Simulation summary

* Cl6 Cs1 In1 Mn1(112̄0) surface (P312), 6.5-Å-thick slab: PBEsol+DMFT largest long-lived d-shell local moment in the paramagnetic state 4.863 μ_B, max. instantaneous d moment 4.877 μ_B